First-principles data

CuGaSeTe in R3m
functional: r2SCAN
cell length a: 4.162 Å
unit-cell parameter c: 20.01 Å
mass density: 5.641 g/cm3
mean nearest-neighbour distance: 2.490 Å

SnFe₃ in Pm-3m
functional: PBEsol
mass density: 9.076 g/cm3
mean nearest-neighbour distance: 2.646 Å
cell length a: 3.741 Å
average of the 12 shortest interatomic distances from the Fe site: 2.646 Å

AgCu₂Cl₄ in P-42m, external pressure of 1 GPa
functional: GFN1-xTB (tight binding)
mean density of states in a window of roughly ±0.2 eV centred on EF: 2.395 states/eV per atom

L12 Fe₃Pt
functional: LAK
net magnetization: 2.4 μ_B/atom
lab value: saturation moment per atom 2.24 μB (Cu3Au type, 0 K, ordered state)

MnFe₄Al₃ in P4/mmm, [001] axis strained uniaxially by -1%
functional: HSE06
mean density of states in a window of roughly ±0.2 eV centred on EF: 0.277 states/eV per atom
spin polarisation in the vicinity of the Fermi level: -27.27 %
maximum local spin moment: 4.070 Bohr magnetons
energy relative to the unstrained structure: 24.64 meV atom⁻¹
uniaxial stress (+ tensile, − compressive): 9.005 GPa

SrMnWO₆ in P312
functional: r2SCAN
elastic constant C33: 119.7 GPa
elastic constant C44: 41.55 GPa
maximum local spin moment: 2.645 Bohr magnetons
Hill-averaged Poisson ratio: 0.304
polycrystalline P-wave velocity: 5.489 km s⁻¹
polycrystalline transverse sound velocity: 2.913 km s⁻¹

Sc₄Co₃ in R-3m
functional: SevenNet-0 (machine-learned potential)
frequency of the lowest Γ-point optical mode (negative values denote imaginary frequencies): 63.56 cm-1

ordered Cd₀.₃₇₅Hg₀.₁₂₅Zn₀.₅Te in R3m
functional: r2SCAN
electron effective mass: 0.08 m_e